Simulation summary

formula	symmetry	case	theory	remark	result
wurtzite aluminium nitride	-	substitutional Sr on the Al site, charge +2, spin 3/2, about Cs symmetry, nucleus: N with 3 Al at 1.90 to 1.94 Å and 1 Sr at 2.30 Å, with the most spin, mean of 3 alike	DD-PBE0 on HSE06 geometries	the ground state is unsure	isotropic ¹⁴N hyperfine coupling a 7.79 MHz; axial ¹⁴N hyperfine coupling b (A∥ = a + 2b) 11.8 MHz; quadrupole coupling eQVzz/h of ¹⁴N 5.03 MHz; net spin on the atom (in its Voronoi cell) 0.748 electrons
β-trisilicon tetranitride	P63/m, #176	substitutional Tc on the Si site, charge +1, spin 1, about Cs symmetry, nucleus: N with 2 Si at 1.73 to 1.75 Å and 1 Tc at 1.88 Å, 1.88 Å from the atom with the most spin, mean of 2 alike	r2SCAN on HSE06 geometries	in a test radical the isotropic part was over 25% off the all-electron value	isotropic ¹⁴N hyperfine coupling a 2.18 MHz; axial ¹⁴N hyperfine coupling b (A∥ = a + 2b) 3.07 MHz
wurtzite GaN	P63mc	Cr on Ga's site, charge -1, spin 2, about C3v symmetry, nucleus: N with 3 Ga at 1.92 Å and 1 Cr at 2.02 Å, 2.02 Å from the atom with the most spin	DD-PBE0 on HSE06 geometries	-	isotropic ¹⁴N hyperfine coupling a -3.01 MHz; axial ¹⁴N hyperfine coupling b (A∥ = a + 2b) -0.36 MHz; quadrupole coupling eQVzz/h of ¹⁴N -1.05 MHz; net spin on the atom (in its Voronoi cell) 0.027 electrons
h-boron nitride	-	Be-vacancy pair (Be_B–V_B), at the measured lattice, charge -1, spin 1/2, about C1 symmetry, nucleus: N with 2 B at 1.39 to 1.41 Å, with the most spin	HSE06 hybrid DFT	-	isotropic ¹⁴N hyperfine coupling a 65.8 MHz; axial ¹⁴N hyperfine coupling b (A∥ = a + 2b) 40.4 MHz; quadrupole coupling eQVzz/h of ¹⁴N 4.60 MHz; field-gradient asymmetry η 0.16; net spin on the atom (in its Voronoi cell) 0.817 electrons; net s spin on the atom (in its PAW sphere) 0.034 electrons